First-principles data

When a surface W atom (bonded to 10 W, and to 2 C and Co of the adsorbate; 0.1 Å below the adsorbate-free surface's top heavy atom; one of 2 alike) beside the adsorbed product of the step CCTBA → CO* + C11H10Co2O5* (CCTBA dissociates at its Co-C bond) on clean (110) surface of tungsten (areal coverage of 0.88 per square nanometer) is calculated with r²SCAN ΔSCF on r²SCAN+rVV10 geometries (remark: its lab check passed, but had no case like this; the product may have lower forms), the binding energy of the W 4f7/2 photoemission line (zero at the Fermi level, calibrated using one measured line) is 31.26 eV, the W 4f7/2 BE shift from the substrate signal is -0.13 eV, the initial-state contribution to the W 4f7/2 core-level shift relative to the substrate peak is -0.12 eV and the final-state component of the W 4f7/2 CLS (referenced to the substrate line) is -0.01 eV. When a W atom (bonded to 1 O at 1.99 Å and 10 W at 2.64 to 3.28 Å; 2.3 Å from the defect's centre; in the electrode's outer plane) at an O vacancy (1.8 Å into the monoclinic HfO2(010) from the electrode's outer plane) in a stack of monoclinic HfO2(010) sandwiched between W(110) electrodes with 5.6 additional O atoms/nm² is calculated with r²SCAN ΔSCF (remark: atoms' shifts narrowly missed their lab check; one small model of the interface), the W 4f7/2 CEBE (zero at E_F, scale calibrated to one measured line) is 31.33 eV and the ΔBE of W 4f (reference: mean line inside the electrode, defect absent) is 0.23 eV. We ran r²SCAN ΔSCF on r²SCAN+rVV10 geometries on a W atom (in C10H24N3W; bonded to 3 N, and to 3 N and Al of the surface) of reacted W(NtBu)2(NMe2)2 (split into C10H24N3W (on Al and N) and C2H6N (on Al)) on bare AlN (10-10) substrate (areal coverage of 0.59 per square nanometer) (remark: its lab check passed, but had no case like this; its calibration, in a metal, may not carry over; other products may be lower; less sure, as electrons probably drifted into a level that the hole pulls down; less sure for a transition metal in a compound) and found that its W 4f7/2 core-level binding energy (CLBE, from the surface's pre-adsorption vacuum level, aligned to one measured peak) is 38.98 eV.